DFT results

Cu1 In1 Pd4 (F-43m, #216), lattice parameters set to Ni<sub>4</sub>CuIn values
functional: DFT-PBEsol
mean nearest-neighbour (NN) spacing: 2.479 Å
mean distance d<sub>avg</sub> of the 6 nearest atoms from the Pd site: 2.347 Å

TiSnPtSe6 (R3), on the lattice of TiSnPtS6
functional: r2SCAN+D3(BJ)
mean nearest-neighbour (NN) spacing: 2.515 Å
mean distance d<sub>avg</sub> of the 3 nearest atoms from the Se site: 2.557 Å

PdGe2 (Cmce), on the lattice of CoGe2
functional: DFT-PBEsol
mean nearest-neighbour (NN) spacing: 2.399 Å
mean distance d<sub>avg</sub> of the 9 nearest atoms from the Pd site: 2.469 Å

Fe2 Pd3 (Cmcm, #63), udud magnetic order
functional: DFT-PBEsol
mean nearest-neighbour (NN) spacing: 2.628 Å